| Formula | Case | Method | Remark | Result |
|---|---|---|---|---|
| AlN(0001) (3 NH₂ + 1 NH₃ on every four surface Al atoms) with the surface product of N-H* + MoO₂Cl₂ → N-MoO₂Cl* + HCl | reaction MoO2Cl* + H2 → MoHO2* + HCl, 1.00 nm² cell, gas at 10 Pa | transition-state theory on rev-vdW-DF2//r2SCAN+rVV10 | not checked against measurements; the polar slab has an unscreened field; the precursor's own reaction is doubtful; the reference surface relaxed to a lower form | Arrhenius activation energy of the reaction from the adsorbed state (250 °C) 1.51 eV; log10 of the rate constant of the reaction from the adsorbed state in s⁻¹ (250 °C) -5.2; log10 of the reaction probability per collision (250 °C) -17.8 |
| amorphous TiO₂ with 4.1 OH/nm² | reaction O-[C3H9Si]* + MoCl5 → O-MoCl4* + [C3H9Si]Cl at a full inhibitor layer of (dimethylamino)trimethylsilane (bound by SiMe3(NMe2) + H* → SiC3H9* + C2H7N; 3.4 per nm²), less one molecule per cell,, 1.46 nm² cell, gas at 10 Pa | transition-state theory on r2SCAN+rVV10 | not checked against measurements; from a constrained structure, not a true saddle; one patch of a glass that a learned potential made; the true top may be higher; with estimated vibrations | Arrhenius activation energy of the reaction from the adsorbed state (400 °C) 0.09 eV; log10 of the prefactor of the reaction from the adsorbed state in s⁻¹ (400 °C) 13.2; log10 of the rate constant of the reaction from the adsorbed state in s⁻¹ (400 °C) 12.5; log10 of the reverse rate constant in s⁻¹ (400 °C) 10.5; log10 of the reaction probability per collision (400 °C) -0.2 |
| NH₂/NH-terminated amorphous Si₃N₄ (4.3 NH₂/nm², 4.3 NH/nm²) | reaction [C4H10O3Si]H* + Ru(EtCp)2 → [C4H10O3Si]Ru(EtCp)* + EtCpH (Ru(EtCp)2 = bis(ethylcyclopentadienyl)ruthenium) at a full inhibitor layer of butyltrihydroxysilane (bound by Si(nBu)(OH)3 + NH2* → SiC4H11O3* + NH3; 3.4 per nm²), 1.16 nm² cell, gas at 10 Pa | transition-state theory on r2SCAN+rVV10 | not checked against measurements; its edge-sharing tetrahedra may be unusually reactive; one patch of a glass that a learned potential made; the slab has a lower form; with estimated vibrations | Arrhenius activation energy of the reaction from the adsorbed state (250 °C) 2.98 eV; log10 of the prefactor of the reaction from the adsorbed state in s⁻¹ (250 °C) 12.9; log10 of the rate constant of the reaction from the adsorbed state in s⁻¹ (250 °C) -15.7; log10 of the reverse rate constant in s⁻¹ (250 °C) 6.6; Arrhenius activation energy of desorption of the gaseous product (250 °C) 0.85 eV; log10 of the prefactor of desorption of the gaseous product in s⁻¹ (250 °C) 15.9 |
| bare tungsten(110) | reaction C4H7O* + H2O → butanal + OH* at a full inhibitor layer of butanal (bound by butanal → C4H7O* + ½ H2; 4.0 per nm²), 1.48 nm² cell, gas at 10 Pa | transition-state theory on rev-vdW-DF2//r2SCAN+rVV10 | r2SCAN+rVV10 missed its lab check on layers' densities and losses; a higher saddle may lie on the way | Arrhenius activation energy of the reaction from the adsorbed state (250 °C) 1.33 eV; log10 of the rate constant of the reaction from the adsorbed state in s⁻¹ (250 °C) 0.2; log10 of the reverse rate constant in s⁻¹ (250 °C) 4.3; log10 of the reaction probability per collision (250 °C) -11.9 |